## Ga$_{3}$RhSc$_{2}$ (Fmmm, no. 69)
DFT-r2SCAN results
plasma energy ħω_p: 3.89 eV
root-mean-square Fermi velocity: 4.60 ×10⁵ m/s
product of resistivity and mean free path: 16.5 ×10⁻¹⁶ Ω m²
minimum plasma frequency: 3.06 eV
maximum Drude plasma frequency: 4.98 eV
ρ × λ (best axis): 9.87 ×10⁻¹⁶ Ω m²

## PdCo$_{2}$Y$_{3}$ (P4/mmm, no. 123)
DFT-r2SCAN results
incompressibility: 83 GPa

## YSmS$_{2}$I$_{2}$ (Pmm2, no. 25)
r2SCAN+rVV10 results
electron effective mass: 1.20 mₑ

## HgCa$_{2}$As$_{2}$ (Cmc2$_{1}$, no. 36)
r2SCAN+rVV10 results
incompressibility: 48 GPa

## Ti4Zn2In5 (P2/m)
DFT-r2SCAN results
In 5p orbital occupancy per atom: 2.4
In 5p-band center vs. E$_{F}$ (occupied states): -3.22 eV

## Li5RuO5 (C2/m)
DFT-r2SCAN results
valence-band hole effective mass at an angle of 6° to c: 4.1 mₑ
hole effective mass at 6° from the a* axis: 4.8 mₑ
hole effective mass along b: 8.9 mₑ

## LiSbS$_{2}$ (R-3, no. 148)
DFT-r2SCAN results
incompressibility: 22 GPa

## Rh$_{2}$LaSi (Cmcm, no. 63)
DFT-r2SCAN results
lightness in the CIE L*a*b* color space: 77
a*: 0.00
b*: 1
CIELAB chroma: 1

## AlAuV$_{4}$C$_{2}$ (P-6m2, no. 187)
DFT-r2SCAN results
incompressibility: 197 GPa

## LaBO$_{3}$ (lanthanum borate) (P-1, no. 2)
DFT-r2SCAN results
hole eff. mass (12° from [10−1]): 1.8 mₑ
hole eff. mass (19° from [1−11]): 2.3 mₑ
hole eff. mass (18° from [111]): 38 mₑ

## Sr$_{3}$B$_{6}$O$_{13}$H$_{2}$ (P-1, no. 2)
r2SCAN shifted to the HSE06 gap results
refractive index in the long-wavelength limit: 1.63
high-frequency dielectric constant ε$_{∞}$: 2.66
589 nm refractive index: 1.64
Δn(λ → ∞): 0.023
birefringence at a wavelength of 589 nm: 0.024
Abbe number V$_{d}$: 82

## Ga$_{3}$Pd$_{4}$La$_{2}$ (Cmce, no. 64)
DFT-r2SCAN results
formation energy per atom: -0.8 eV atom⁻¹